DFT results

## high-temperature clinoenstatite (magnesium metasilicate) [C2/c]
PBE results
calculated electronic band gap: 4.6 eV
experimental value: MgSiO3 (enstatite, Pbca): band gap = 8.8 eV (300 K, normal-incidence specular reflectance)

## HfS₂Se₂Zr, 2D sheet
PBEsol results
lattice constant a: 3.672 Å
unit-cell edge length b: 6.343 Å
⟨dNN⟩: 2.571 Å
separation of the outermost nuclei along the surface normal: 3.213 Å
minimum first-shell coordination distance d_min of Zr: 2.535 Å
distance from Zr to its farthest first-shell neighbor: 2.685 Å

## monoclinic ORb₂S₃Y₂ [Pm]
MS2 results
E_form: -2.2 eV/atom

## CdBeSSe [Cm]
PET-OMat-S (machine-learned potential) results
lowest optical-branch frequency at the BZ center (negative for an imaginary mode): 43.08 1/cm

## rhombohedral CdS₂Zn [R3m], -1.6% strain applied along the [0001] axis
r2SCAN results
hole effective mass mh* harmonically averaged over directions: 0.397 mₑ
energy relative to the unstrained structure: 1.919 meV atom⁻¹
uniaxial stress (tension positive): -1.560 GPa

## tetragonal Co₂Cu₄IrNi [P4/mmm]
PET-OMat-S (machine-learned potential) results
G_Hill: 43.87 GPa
E_VRH: 121.7 GPa
c11: 183.3 GPa
c12: 179.3 GPa
c13: 178.4 GPa
c33: 182.7 GPa

## hexagonal BaHfO₉Si₃ [P6̄c2], +1.6% (0001) biaxial strain
BLYP results
remark: doubtful
hole effective mass mh* harmonically averaged over directions: 2.748 mₑ

## monoclinic Ge₂O₈SiZr [C2]
MACE-MPA-0 (machine-learned potential) results
cell volume per atom: 18 Å³ per atom